According to HISS, the N_i defect in baddeleyite-type HfO2 (N↑ − N↓ equivalent to 0 μB at q = +3 and 1 μB at q = +2) (remark: such values missed their lab check) has an emission FWHM at 0 K for electron capture in charge state +3 of 0.63 eV.
According to RPBE, the CsCl-type RuAl Σ75 (3 -4 0)/(2 -11 10) asymmetric grain boundary (52.2°) decorated with O interstitials (127 sites prescreened with a machine-learned potential, this one at rank 66 from the most stable, 0.75 solute atoms per square nanometre) (remark: not checked against measurements) has an E(segregated) − E(most stable site in bulk RuAl) of 0.06 eV.
At the r²SCAN level, the N_O defect in rhombohedral LaAlO3 (charge +3, atom: N with 2 O at 1.46 to 1.51 Å, 1 Al at 1.83 Å and 2 La at 2.41 to 2.66 Å, part of the defect) shows a net Bader charge on N in the ground state of -0.44 e.
At the transition-state theory with Eckart tunneling on ωB97M-V//ωB97X-D3(BJ) level, the gas-phase formation of SiHCl2I and HCl from SiHCl3 and HI by protonolysis (remark: this method missed its lab check on rates) shows a base-10 logarithm of the high-pressure-limit probability of reaction per collision at 100 °C of -27.3, a base-10 logarithm of the high-pressure-limit probability of reaction per collision at 200 °C of -22.2, a base-10 logarithm of the high-pressure-limit probability of reaction per collision at 300 °C of -18.9 and a base-10 logarithm of the high-pressure-limit probability of reaction per collision at 400 °C of -16.6.
At the r²SCAN+rVV10 level, a perovskite (SrTiO3)_8 cell with 2 H inserted interstitially and 1 of the Sr sites left empty (unstressed, most stable arrangement identified, Pm space group) (remark: not checked against measurements) shows an avg. bond distance for Sr of 2.701 Å, a shortest bond distance involving strontium of 2.540 Å, a CN_eff(Sr) of 10.7, a maximum atomic displacement of Sr relative to its ideal position of 0.21 Å, an avg. bond distance for Ti of 1.939 Å and a shortest bond distance involving titanium of 1.843 Å.
At the r²SCAN-D4//ωB97X-D3(BJ) level, gaseous Ru(allyl)2(cod) (name: bis(allyl)(1,5-cyclooctadiene)ruthenium) (remark: not checked against measurements) shows a vertical ionisation energy (VIE) of 7.39 eV and an adiabatic ionisation potential (AIP) of 6.80 eV.
According to LAK + Boltzmann transport with a constant mean free path, rhombohedral LaRh3 (R-3m) (r2SCAN lattice parameters and atomic positions) (remark: the same calculation in r2SCAN missed its lab check) has a Hall carrier density at 295 K from the absolute value of the average Hall coefficient of 11.8 ×10²² cm⁻³ and a Hall mobility per nm of mean free path at 295 K of 0.447 cm² V⁻¹ s⁻¹.
According to HSE, interstitial C in cubic BAs (F-43m) (remark: a lower state may be missing; this method missed its lab check) has a highest thermodynamically stable charge state of 1 e and a lower end of the stable charge-state range of -1 e.
According to GGA-PBEsol, polar orthorhombic (Pca21) HfO2 with Zr on 25% of the cation sites, with the dopants filling adjacent cation planes in turn, normal to the polar phase's a axis (stress-free, Hf24Zr8O64 cell, single domain, axis 1 the long one and 3 along the polarization as counted from fluorite) (remark: not checked against measurements) has a stiffness matrix element C11 of 389 GPa, a stiffness matrix element C22 of 394 GPa, a stiffness matrix element C33 of 383 GPa, a stiffness matrix element C23 of 130 GPa, a stiffness matrix element C13 of 118 GPa and a stiffness matrix element C12 of 153 GPa.
At the r²SCAN-D4//ωB97X-D3(BJ) level, the gas-phase dissociative ionization e⁻ + Al(C5Me5)Me → Al(C5Me5)⁺ + CH3 + 2 e⁻ (remark: not checked against measurements) shows a thermochemical threshold E_th(0 K) of 7.95 eV.
According to r²SCAN+rVV10, the band of the Si-P stretch of PH2 bonded to Si (mixed with the motion of the slab's own bonds; one mode per cell) at the reacting site after the step PH3(g) → PH2* + H* (at two neighbouring top atoms (bare Si and bare Si)) on otherwise H-passivated (111) surface of Si (cell area 1.2 nm²) (remark: not checked against measurements; this method's intensities are noisy on Si and Ge, and weak ones by twofold or more; the product may have lower forms) has an absolute IR intensity A per cell (E-field perpendicular to the surface) of 1.8 km/mol.
According to BEEF-vdW on rev-vdW-DF2 geometries, an ordered monolayer of the phosphonic acid C18H39O3P (R-PO(OH)2 → RPO3H* + ½ H2, R = octadecyl) on adsorbate-free Au(111) surface (remark: not checked against measurements; without the herringbone reconstruction; a small difference, which magnifies errors) has an energy change per molecule added on taking the packing density from 3.43 to 3.92 per nm² (negative if energy is released) of -0.1 eV and an energy change per molecule added on taking the packing density from 3.92 to 4.58 per nm² (negative if energy is released) of -0.9 eV.
At the B2GP-PLYP-D3(BJ)//ωB97X-D3(BJ) level, the gas-phase dissociation ZnEt(nPr) → ZnEt + nPr (remark: not checked against measurements) shows a BDE at 0 K of 2.79 eV.
At the rev-vdW-DF2 level, InMe3 adsorbed on bare Ru(0001) (coverage 0.99 per nm², reacted: split into InCH3 (on Ru) and 2 × CH3 (on Ru), 2 In-C bonds opened) shows a shortest adsorbate–surface In–Ru distance of 2.71 Å.
According to optB88-vdW//rev-vdW-DF2, CH3 adsorbed on Al-terminated θ-CuAl2(001) precovered with 6.8 CH3 per nm² (surface cell area 1.46 nm²) (remark: the same calculation in rev-vdW-DF2 missed its lab check on clean surfaces; the surface itself rearranges) has a ΔE_ads (negative for stable adsorption) of -1.76 eV and a ΔE_ads relative to the clean surface (positive = weaker adsorption) of 0.53 eV.
At the r²SCAN+rVV10//rev-vdW-DF2 level, the conversion of adsorbed Ir(CH2CHCH2)3 and adsorbed oxygen into adsorbed Ir(CH2CHCH2)2(CH2CCH2) and adsorbed OH on Ir(211) (remark: the same calculation in rev-vdW-DF2 missed its lab check; a much lower path may exist) shows an activation barrier with respect to the separately adsorbed reactants of 2.72 eV.
According to r²SCAN + T-matrix and Boltzmann transport, substitutional Mn in cubic diamond (carbon) (charge state +1, 2 unpaired electrons, free-carrier scattering neglected, defect concentration 1 × 10²⁰ cm⁻³) (remark: this method missed its lab check on dopants that give free carriers; leaves out scattering by the defect's spin or reorientation) has a mode-averaged phonon-defect scattering rate at 4 THz with only the interatomic force constants (IFCs) perturbed of 0.41 ns⁻¹, a mode-averaged phonon-defect scattering rate at 6 THz with only the interatomic force constants (IFCs) perturbed of 2.4 ns⁻¹, a mode-averaged phonon-defect scattering rate at 8 THz with only the interatomic force constants (IFCs) perturbed of 9.6 ns⁻¹, a mode-averaged phonon-defect scattering rate at 12 THz with only the interatomic force constants (IFCs) perturbed of 250 ns⁻¹, a mode-averaged phonon-defect scattering rate at 16 THz with only the interatomic force constants (IFCs) perturbed of 150 ns⁻¹ and a mode-averaged phonon-defect scattering rate at 24 THz with only the interatomic force constants (IFCs) perturbed of 100 ns⁻¹.
According to RPBE//r²SCAN+rVV10, the reaction Hf* + F* + Hhfac(g) → Hf(hfac)* + HF(g) at a top Hf atom (originally bonded to 6 F) on amorphous HfOF2 (1.39 nm² surface cell) (remark: not checked against measurements; a state may be metastable; one site of one small amorphous model) has a ΔE_rxn for the ligand-uptake step of 0.37 eV.
According to r²SCAN, a metal with a share of the trapped electrons at an O vacancy (charge 0) in amorphous Ga-Zn-O with Ga:Zn = 5:1 (remark: such values missed their lab check; a learned potential made the glass) has a mean absolute ⁷¹Ga NQCC (C_Q) across 14 sites where that atom is Ga of 22.9 MHz, a lowest gallium-71 quadrupolar coupling magnitude C_Q across 14 sites where the atom is gallium of 11.4 MHz, a maximum magnitude of C_Q(⁷¹Ga) over 14 such Ga sites of 32.6 MHz, a 1σ spread in the absolute ⁷¹Ga quadrupole coupling constant C_Q across 14 sites where the atom is Ga of 6.6 MHz, a size of the quadrupole coupling C_Q of ⁷¹Ga (mean over the 11 sites where it's bonded to 3 O) of 23.1 MHz and a size of the quadrupole coupling C_Q of ⁷¹Ga (mean over the 3 sites where it's bonded to 4 O) of 22.2 MHz.
At the HSE level, hexagonal SrPt3Al2 (P6/mmm) (remark: not checked against measurements; the lattice has imaginary phonons at 295 K in one or more functionals) shows a ρλ along the a axis at constant λ of 38.1 ×10⁻¹⁶ Ω m², a ρλ along the c axis at constant λ of 7.46 ×10⁻¹⁶ Ω m² and a direction-averaged ρ₀λ product (constant mean free path approximation) of 16.1 ×10⁻¹⁶ Ω m².
According to r²SCAN+rVV10 with HSE06 band edges, Cr on Mo's site in 3R-MoS2 (R3m) (remark: this method missed its lab check) has a highest thermodynamically stable charge state of 0.00 e and a lower end of the stable charge-state range of -1 e.
According to CCSD(T)//ωB97X-D3(BJ), the gas-phase dissociative ionization e⁻ + c-C3F6O → C2F3O⁺ (SMILES F[C]1OC1(F)F) (rearranged) + CF3 + 2 e⁻ (parent molecule: hexafluoropropylene oxide) has a thermochemical threshold E_th(0 K) of 12.11 eV.
At the ωB97X-D3(BJ) level, gaseous SiH3(OiPr)⁺ (doublet, cation of: isopropoxysilane) shows a Hirshfeld charge on Si of 0.51 e, a lowest Hirshfeld charge on a terminal H atom bonded to the central Si of -0.03 e, a max q_Hirshfeld(terminal H on central Si) of -0.02 e, a Hirshfeld charge of the isopropoxy group of 0.57 e, a Hirshfeld spin population on the Si atom of 0.03 and a minimum Hirshfeld spin population on a terminal H atom bonded to the central Si of 0.00.
According to r²SCAN-D4//ωB97X-D3(BJ), the SnH2 + Br channel of gas-phase SnH2Br dissociation (remark: not checked against measurements) has a BDE at 0 K of 2.55 eV.